Calculations on the reaction Rh(EtCp)(cod)* + O* → Rh(cyclo[CCH2CH2CHCHCH2CH2CH])(EtCp)* + OH* on Rh(211) precovered with 7.9 O per nm² (1.78 nm² cell, cod: 1,5-cyclooctadiene) with r2SCAN+rVV10//rev-vdW-DF2 (remark: the same calculation in rev-vdW-DF2 missed its lab check on clean surfaces' barriers; the barrier may be too high, as the path starts above the reactants' lowest state; the surface itself rearranges; the slab's lower magnetic state isn't used; it binds differently on the clean surface; the clean surface's cell may differ in width) yield a change in transition-state energy from the clean surface, with both energies relative to the gas of 3.64 eV.
Calculations on the reaction Ir(MeCp)(cod)* + O* → Ir(cyclo[C(CH2)CHCHCHCH])(cod)* + OH* on Ir(111) precovered with 7.4 O per nm² (1.61 nm² cell, cod: 1,5-cyclooctadiene) with r2SCAN+rVV10//rev-vdW-DF2 (remark: the same calculation in rev-vdW-DF2 missed its lab check on clean surfaces' barriers; the barrier may be too high, as the path starts above the reactants' lowest state; it binds differently on the clean surface; the clean surface's cell may differ in width) yield a change in transition-state energy from the clean surface, with both energies relative to the gas of 0.95 eV.
With rev-vdW-DF2, we obtain for the elementary step MoOCl$_{4}$* → MoOCl$_{3}$* + Cl* on Cl-covered Mo(321) with 7.2 preadsorbed Cl atoms per nm² (in-plane cell area 1.11 nm²) (remark: this method missed its lab check on clean surfaces' barriers; the saddle has no imaginary mode on a rigid slab; the layer rearranges into a higher form than its reference, and a lower one may exist) a change in transition-state energy from the clean surface, with both energies relative to the gas of 4.08 eV.